Simulation summary

Cu$_{16}$In$_{8}$Al$_{7}$AsSe$_{16}$S$_{16}$ (space group #1) by r2SCANh => density 4.80 g/cm³, energy above competing phases 54 meV/atom
Ca$_{24}$BiCo$_{5}$O$_{36}$ (space group #147) by r2SCAN+U => density 4.15 g/cm³, energy above competing phases 39 meV/atom
HfB12 (space group Fm-3m) by r²SCAN => density 5.11 g/cm³, energy above competing phases 52 meV/atom, cohesive energy 6.40 eV/atom, states at Fermi level 0.10 per eV per atom
Nd2Ti2O5Se2 (space group I4/mmm) by r2SCAN+rVV10 => density 5.74 g/cm³, energy above competing phases 12 meV/atom
Sr$_{3}$Al$_{2}$O$_{6}$ (space group #161) by r²SCAN => density 4.07 g/cm³, energy above competing phases 17 meV/atom, cohesive energy 5.89 eV/atom
Nb2WSe2S4 (space group Cm) by r2SCAN+D4 => density 6.02 g/cm³, energy above competing phases 36 meV/atom, states at Fermi level 0.60 per eV per atom
Ba$_{2}$Bi$_{3}$ (space group #71) by r²SCAN => density 7.61 g/cm³, energy above competing phases -10 meV/atom, cohesive energy 3.12 eV/atom, states at Fermi level 0.46 per eV per atom
Li$_{7}$W$_{5}$O$_{16}$ (space group #2) by r2SCAN+U => density 6.58 g/cm³, energy above competing phases 97 meV/atom
ScIn$_{3}$O$_{6}$ (space group #206) by r²SCAN => density 6.27 g/cm³, energy above competing phases 29 meV/atom, cohesive energy 5.15 eV/atom
Zr$_{27}$Ti$_{26}$C$_{54}$Se (space group #2), treated as non-magnetic by r²SCAN => density 5.85 g/cm³, cohesive energy 7.24 eV/atom, states at Fermi level 0.134 per eV per atom
Bi5Os2O12 (space group C2/m) by r2SCAN+rVV10 => density 9.79 g/cm³, energy above competing phases 59 meV/atom, cohesive energy 4.63 eV/atom
Nb2GaC MAX phase (space group P63/mmc) by GGA-PBEsol => density 7.83 g/cm³, states at Fermi level 0.44 per eV per atom [measured: density 7.73 g/cm³]
TlBi2O6 (space group P-31m) by r²SCAN => density 9.08 g/cm³, energy above competing phases 119 meV/atom, cohesive energy 3.47 eV/atom, states at Fermi level 0.17 per eV per atom
TaMnIr$_{2}$ (space group #139) by r²SCAN => density 17.10 g/cm³, energy above competing phases -46 meV/atom, cohesive energy 6.97 eV/atom, states at Fermi level 0.26 per eV per atom
Hg$_{3}$BeTe$_{4}$ (space group #215) by r2SCAN+rVV10 => density 7.44 g/cm³, energy above competing phases 28 meV/atom, cohesive energy 2.21 eV/atom
Ca$_{2}$CeO$_{4}$ (space group #55) by r²SCAN => density 4.66 g/cm³, energy above competing phases 39 meV/atom, cohesive energy 6.18 eV/atom
Cd$_{2}$ZnSe$_{3}$ (space group #9) by r²SCAN => density 5.48 g/cm³, energy above competing phases 6 meV/atom, cohesive energy 2.65 eV/atom
PdBi (space group #194) by r²SCAN => density 11.55 g/cm³, energy above competing phases -47 meV/atom, cohesive energy 3.48 eV/atom, states at Fermi level 0.42 per eV per atom [measured: density 11.88 g/cm³ (sobolevskite, X-ray density)]
BaSrZrNbO$_{6}$ (space group #216) by GGA-PBEsol => density 6.08 g/cm³, energy above competing phases 41 meV/atom, states at Fermi level 0.21 per eV per atom
YMoC$_{2}$ (space group #62) by r²SCAN => density 6.66 g/cm³, energy above competing phases 29 meV/atom, cohesive energy 6.61 eV/atom, states at Fermi level 0.33 per eV per atom
B2CS (space group I-42d) by r2SCAN+rVV10 => density 3.10 g/cm³, energy above competing phases 51 meV/atom, cohesive energy 6.10 eV/atom
Zr$_{2}$Ta$_{3}$Ge$_{4}$ (space group #14) by r2SCAN+rVV10 => density 10.86 g/cm³, energy above competing phases -54 meV/atom, cohesive energy 6.62 eV/atom, states at Fermi level 0.33 per eV per atom
Ca$_{3}$Bi$_{4}$ (space group #63) by r²SCAN => density 6.99 g/cm³, energy above competing phases 55 meV/atom, cohesive energy 2.95 eV/atom, states at Fermi level 0.37 per eV per atom
Zr2TaCo2 (space group Immm) by revTPSS => density 9.67 g/cm³, states at Fermi level 0.85 per eV per atom